Simulation summary

* low-density a-InGaZnO4 model with ρ = 5.53 g·cm⁻³, O atom (bonded to 1 In, 1 Ga and 1 Zn; to 1 In, 1 Ga and 2 Zn without the defect; 1.90 Å from the defect) at an O vacancy (charge +2; the missing O was bonded to 1 In, 2 Ga and 1 Zn; nearest metals In at 2.4 Å, Ga at 2.5 Å, Zn at 2.5 Å, Ga at 2.7 Å and Ga at 3.3 Å): HSE06 on r²SCAN geometries (remark: such values missed their lab check; a learned potential made the glass) ¹⁷O quadrupolar coupling constant C_Q 4.84 MHz
* amorphous indium-zinc oxide (1:3 In:Zn), O atom (bonded to 2 In and 2 Zn; to 3 In and 2 Zn without the defect; 2.84 Å from the defect) at an O vacancy holding one H (charge -1; as H on metal; the missing O was bonded to 1 In and 3 Zn; nearest metals Zn at 2.0 Å, Zn at 2.1 Å, Zn at 2.4 Å, In at 2.5 Å and Zn at 3.1 Å): LAK on r²SCAN geometries (remark: such values missed their lab check; a learned potential made the glass; it may ionize in a larger cell; metals trap two of the electrons, and in HSE06 such forms are almost never as stable as charge +1; includes a lasting rearrangement of the glass) ¹⁷O quadrupolar coupling constant C_Q 1.50 MHz